Computed values

Y2Ni2Ga in Immm, +1.5% biaxial strain in the (001) plane, other dimensions held by r2SCAN+rVV10 → density of states within about 0.2 eV of the Fermi level 0.627 states/eV per atom, energy relative to the unstrained cell 5.830 meV/atom, mean in-plane stress, positive in tension 3.312 GPa
NbZrHfTe6 in P3m1, +0.8% (0001) biaxial strain by rVV10 → density of states within about 0.2 eV of the Fermi level 0.504 states/eV per atom, energy relative to the unstrained cell 0.825 meV/atom, mean in-plane stress, positive in tension 0.633 GPa
SnPd5As in P4/mmm by PBEsol → density of states within about 0.2 eV of the Fermi level 0.480 states/eV per atom, shear modulus (Hill average) 46.93 GPa, Young's modulus (Hill average) 129.1 GPa, elastic constant C11 223.2 GPa, elastic constant C12 154.1 GPa, elastic constant C13 144.9 GPa
HfPS in P4/nmm by HISS → density of states within about 0.2 eV of the Fermi level 0.191 states/eV per atom
TiNiSb in F-43m by MS1 → density of states within about 0.2 eV of the Fermi level 0.811 states/eV per atom, mean Fermi velocity 3.147 10⁵ m/s
ZnNb2Hf2 in I4/mmm by HSE06 → density of states within about 0.2 eV of the Fermi level 0.877 states/eV per atom
Mg3Ru2Ag in P4/mmm by PBEsol+SOC → density of states within about 0.2 eV of the Fermi level 0.800 states/eV per atom, largest spin moment on one atom 0.704 μB, largest orbital moment on one atom, in size 0.040 μB
SnCrO2 in P63/mmc by HISS → density of states within about 0.2 eV of the Fermi level 0.079 states/eV per atom, spin polarisation near the Fermi level -0.87 %, largest spin moment on one atom 2.659 μB